DFT results

| crystal | case | theory | remark | result |
|---|---|---|---|---|
| the gas-phase silylation IrH(CO)4 + SiH4 → Ir(SiH3)(CO)4 + H2 | - | PW6B95-D3(BJ)//ωB97X-D3(BJ) | not checked against measurements | activation enthalpy at 298 K (from separated reactants, singlet path) 227.6 kJ/mol |
| Sc,F-codoped polar orthorhombic HfO2 (Pca2₁) with Sc on 6.25% of cation sites and F on 3.12% of anion sites | fully relaxed, one Hf30Sc2O62F2 special quasirandom structure (SQS), single-domain, x_1 along the long axis and x_3 along P, with P referenced to fluorite | HSE | not checked against measurements | elastic constant C11 372 GPa; elastic constant C22 412 GPa; elastic constant C33 409 GPa; elastic constant C23 131 GPa; elastic constant C13 102 GPa; elastic constant C12 140 GPa |
| near-interface N dangling bond back-bonded to two Si and one Al for Si3N4 on polar Al0.25Ga0.75N faces | 1.1 Å into the amorphous Si3N4 from interface 1, the metal face, (0001), of Al0.25Ga0.75N against Si3N4 | HSE | one site in one model; the carrier is trapped on other atoms nearby; this method missed its lab check | vertical level above valence band of Al0.25Ga0.75N (charge 0 to -1) 1.98 eV; relaxation energy after the vertical transition (charge 0 to -1) 0.75 eV; vertical level above valence band of Al0.25Ga0.75N (charge -1 to 0) 0.70 eV; relaxation energy after the vertical transition (charge -1 to 0) 0.53 eV; mass-weighted displacement ΔQ between the charge states (0/-1) 1.3 amu^½ Å |
| gas-phase CO⁺ formation via e⁻ + Co(CO)2 → Co(CO) + CO⁺ + 2e⁻ | - | ωB97M-V//ωB97X-D3(BJ) | not checked against measurements; the double hybrid and the other functionals disagree; spin-contaminated | thermochemical threshold energy at 0 K 15.81 eV |
| a-SiO2 slab with 4.1 surface OH per nm² | ZrCl4 adsorbed on a full inhibitor layer of (dimethylamino)trimethylsilane (bound by SiMe3(NMe2) + H* → SiC3H9* + C2H7N; 2.8 per nm²), less one molecule per cell,, 1.45 nm² periodic slab, gas held at 10 Pa | transition-state theory on ωB97M-V//r2SCAN+rVV10 | not checked against measurements; one patch of a glass that a learned potential made; the slab has a lower form; with estimated vibrations | log10 of the equilibrium fractional coverage by the intact molecule, ignoring reactions (250 °C) -2.8 |
| gaseous WOI2 | name: diiodooxotungsten | PBE0-D3(BJ)//ωB97X-D3(BJ) | not checked against measurements | vertical ionization energy 8.28 eV; adiabatic ionization energy 8.21 eV; adiabatic electron affinity 1.96 eV |
| subsurface interstitial O under the Ni-terminated δ-Ni2Si(100) surface | axes b < a < c, the most weakly bound atom of an adsorbed layer of 9.6 O atoms/nm² (5 per cell), with the others left on the surface, most stable site 2.15 to 4.3 Å deep | rev-vdW-DF2 | - | largest displacement of a host atom (in the cell, from all its O atoms together) 0.44 Å; strain energy of the host lattice (in the cell, from all its O atoms together) 2.71 eV |
| SiO2 on (001)-oriented Si (structure model 2) | Si dangling bond (backed by three Si, a centre of the Pb family) near the interface, 1.1 Å into the Si from interface 1, total charge 0, reaction: Si• + H2 → Si-H + H | r2SCAN+rVV10 + transition-state theory with a kT/h prefactor | one path at one site in one model; the released atom ends up bonded, not free; the same calculation in HSE06 missed its lab check | log10 of the zero-point-corrected forward rate per second (at 125 °C) 3.7; log10 of the zero-point-corrected forward rate per second (at 400 °C) 7.7 |